Al1 C1 Ti2 (space group P6₃/mmc), decohesion between adjacent (0001) planes, nanolaminated MAX phase by r2SCAN meta-GGA (remark: this method missed its lab check; r2SCAN probably overstates the clean faces' magnetism; leaves out plastic flow and lattice trapping) → Griffith mode-I fracture toughness 1.06 MPa m^0.5
trinickel silicide (Ni₃Si) (space group Pm3̄m), decohesion between adjacent (111) planes, L1₂ structure by r2SCAN meta-GGA (remark: this method missed its lab check; r2SCAN probably overstates the clean faces' magnetism; leaves out plastic flow and lattice trapping) → Griffith mode-I fracture toughness (lowest over the crack front's directions) 1.22 MPa m^0.5, Griffith mode-I fracture toughness (highest over the crack front's directions) 1.23 MPa m^0.5
copper dialuminide (CuAl₂) (space group I4/mcm), decohesion between adjacent (101) planes, C16 type by r2SCAN meta-GGA (remark: this method missed its lab check; leaves out plastic flow and lattice trapping) → Griffith mode-I fracture toughness 0.60 MPa m^0.5
CuPd (space group Pm-3m), cleavage on the (110) plane by r2SCAN meta-GGA (remark: this method missed its lab check; leaves out plastic flow and lattice trapping) → Griffith mode-I fracture toughness (lowest over the crack front's directions) 0.66 MPa m^0.5, Griffith mode-I fracture toughness (highest over the crack front's directions) 0.79 MPa m^0.5